r2SCAN predicts that Nb11O50As9 (No. 81) has a formation energy from the elements of -2.18 eV per atom.

r2SCAN+rVV10 predicts that SnTa4As5 (No. 8) has a formation energy from the elements of -0.53 eV per atom.

r2SCAN gives Be8SiC5 (No. 119) a formation energy from the elements of -0.21 eV per atom.

r2SCAN predicts that Pt2NiCo7 (No. 123) has a formation energy from the elements of -0.01 eV per atom.

r2SCAN+rVV10 gives HoGaBr6 (P2/c) (no spin) a formation energy from the elements of -1.43 eV per atom.

r2SCAN predicts that Ag2Cs2SiF12 (No. 12) has a formation energy from the elements of -2.36 eV per atom.

r2SCAN predicts that Fe4Ge3 (P-3m1) has a formation energy from the elements of 0.04 eV per atom.

r2SCAN gives Ti4Fe4La8SiAs3N12 (No. 99) a formation energy from the elements of -1.45 eV per atom.

r2SCAN+rVV10 gives SnGaSbSe5 (No. 62) a formation energy from the elements of -0.39 eV per atom.

r2SCAN+U predicts that Rh2Ni2O5 (No. 12) has a formation energy from the elements of -1.00 eV per atom.

r2SCAN+rVV10 predicts that SnGeSiS6 (No. 1) has a formation energy from the elements of -0.55 eV per atom.

r2SCAN gives UAgO4 (No. 65) a formation energy from the elements of -2.18 eV per atom.